Computed values

[r2SCAN+rVV10//rev-vdW-DF2] the reaction Rh(EtCp)(cod)* → Rh(cyclo[C(CHCH3)CHCHCHCH])(cod)* + H* on Rh(211) precovered with 7.9 NH per nm², 1.78 nm² cell, cod: 1,5-cyclooctadiene (remark: the same calculation in rev-vdW-DF2 missed its lab check on clean surfaces' barriers; any barrier to entering the layer is left out; the slab's lower magnetic state isn't used): transition-state level on the energy profile, with the gas-phase reactant as zero = -0.48 eV
[rev-vdW-DF2] the reaction MoOCl4* → MoOCl3* + Cl* on Mo(110) precovered with 14.3 Al per nm², 1.12 nm² cell (remark: this method missed its lab check on clean surfaces' barriers): transition-state level on the energy profile, with the gas-phase reactant as zero = -3.99 eV
[optB88-vdW//rev-vdW-DF2] reaction Ir(EtCp)(cod)* → Ir(cyclo[CCH2CH2CHCHCH2CH2CH])(EtCp)* + H* on Ir(211) precovered with 7.7 CO per nm², 1.82 nm² cell, cod: 1,5-cyclooctadiene (remark: the same calculation in rev-vdW-DF2 missed its lab check on clean surfaces' barriers; the barrier may be too high, as the path starts above the reactants' lowest state; any barrier to entering the layer is left out): transition-state level on the energy profile, with the gas-phase reactant as zero = -0.26 eV
[RPBE//rev-vdW-DF2] reaction Ru(C6H6)(chd)* → Ru(chd)* + C6H6* on Ru(10-15) precovered with 5.9 CO per nm², 1.69 nm² cell, chd: 1,3-cyclohexadiene (remark: the barrier may be too high, as the path starts above the reactants' lowest state; any barrier to entering the layer is left out): transition-state level on the energy profile, with the gas-phase reactant as zero = 0.51 eV